DFT results

MACE-MPA-0 (machine-learned potential) predicts that the neutral B interstitial (B_i) in Sr5Al5Sn in #187 (44-atom cell, μi = μi(pure element)) (remark: doubtful) has an E_f of 1.63 eV.
DFT-r2SCAN gives a neutral Cu antisite on the Zn site (Cu_Zn) in Sr2CuZn2Sb3 in #194 (48-atom cell, μi = μi(pure element)) (remark: doubtful) an E_f of 0.52 eV.
DFT-HSE06 gives a neutral Zn vacancy in SrIrNiZn in R3m (32-atom cell, from the pure elements) (remark: doubtful: it includes the strain energy of another functional's geometry) an E_f of 1.40 eV.
DFT-HSE06 predicts that a neutral Zn antisite on the Ti site (Zn_Ti) in TiCu3Zn4 in #123 (32-atom cell, μi = μi(pure element)) (remark: doubtful: it includes the strain energy of another functional's geometry) has an E_f of 0.16 eV.
DFT-PBEsol predicts that a neutral Cd antisite on the K site (Cd_K) (6-fold site) in K2Cd3SnP4 in #1 (30-atom cell, μi = μi(pure element)) has an E_f of 2.04 eV.
BEEF-vdW gives a neutral Sn antisite on the Bi site (Sn_Bi) in Sn2BiSbSe5 in #8 (36-atom cell, μi = μi(pure element)) (remark: doubtful: it includes the strain energy of another functional's geometry) an E_f of -0.17 eV.
DFT-PBEsol predicts that a neutral Li antisite on the Tc site (Li_Tc) in LiTcF6 in #225 (32-atom cell, μi = μi(pure element)) has an E_f of 7.77 eV.
DFT-HSE06 predicts that a neutral Mo antisite on the Se site (Mo_Se) (site 4 of 4) in WTiMo2Se8 in #44 (24-atom cell, μi = μi(pure element)) (remark: doubtful: it includes the strain energy of another functional's geometry) has an E_f of 3.85 eV.
DFT-r2SCAN gives a neutral In vacancy (V_In) (10-fold site) in Au2AgIn2 in #59 (30-atom cell, μi = μi(pure element)) an E_f of 1.29 eV.
rev-vdW-DF2 gives a neutral Pd antisite on the Cu site (Pd_Cu) in LaPd8Cu4 in #12 (26-atom cell, μi = μi(pure element)) (remark: doubtful: it includes the strain energy of another functional's geometry) an E_f of 0.42 eV.
PET-OMat-S (machine-learned potential) predicts that a neutral Co-on-Cu antisite in NbCo4Cu in F-43m (24-atom cell, from the pure elements) has an E_f of 0.09 eV.
AM05 gives a neutral Ge vacancy (V_Ge) (site 1 of 2) in HfTiGe2O8 in #44 (24-atom cell, μi = μi(pure element)) (remark: doubtful: it includes the strain energy of another functional's geometry) an E_f of 10.30 eV.
DFT-HSE06 gives a neutral Cu vacancy (V_Cu) (6-fold site) in Cu2ZnO4 in #160 (28-atom cell, μi = μi(pure element)) (remark: doubtful: it includes the strain energy of another functional's geometry) an E_f of 4.44 eV.
DFT-PBEsol predicts that a neutral As antisite on the N site (As_N) in In4NP2As in #6 (32-atom cell, μi = μi(pure element)) has an E_f of -1.48 eV.
DFT-PBEsol gives the neutral O interstitial (O_i) in SrNi4SbAs2 in #123 (32-atom cell, μi = μi(pure element)) an E_f of -1.47 eV.
SOGGA gives a neutral Ni antisite on the Al site (Ni_Al) in NiAgAl2 in #123 (32-atom cell, μi = μi(pure element)) an E_f of 0.34 eV.
DFT-HSE06 gives a neutral Zn antisite on the Sc site (Zn_Sc) in ScPt2Zn in #139 (32-atom cell, μi = μi(pure element)) (remark: doubtful: it includes the strain energy of another functional's geometry) an E_f of 1.76 eV.
DFT-PBEsol gives a neutral Hf vacancy (V_Hf) in Mg2HfO4 in #227 (28-atom cell, μi = μi(pure element)) an E_f of 14.38 eV.
r2SCAN+D3(BJ) gives a neutral In vacancy (V_In) in InGa3Te2Se2 in #160 (32-atom cell, μi = μi(pure element)) an E_f of 2.39 eV.
DFT-PBEsol gives a neutral Ga vacancy (V_Ga) in MgRhGa in #157 (27-atom cell, μi = μi(pure element)) an E_f of 2.01 eV.
optB88-vdW predicts that a neutral Ti antisite on the Al site (Ti_Al) in TiRu3Al2 in #123 (24-atom cell, μi = μi(pure element)) (remark: doubtful: it includes the strain energy of another functional's geometry) has an E_f of -0.50 eV.
r2SCAN+D3(BJ) gives a neutral Sc antisite on the Ag site (Sc_Ag) (14-fold site) in Sc5Ag4Al in #123 (40-atom cell, μi = μi(pure element)) (remark: doubtful: it includes the strain energy of another functional's geometry) an E_f of 1.17 eV.
GAM predicts that a neutral O vacancy in TlIO4 in I41/a (24-atom cell, from the pure elements) has an E_f of -0.37 eV.
vdW-DF3-opt1 predicts that a neutral Te antisite on the Hg site (Te_Hg) (site 2 of 3) in Cd4Hg3Te7 in #44 (28-atom cell, μi = μi(pure element)) (remark: doubtful: it includes the strain energy of another functional's geometry) has an E_f of 1.39 eV.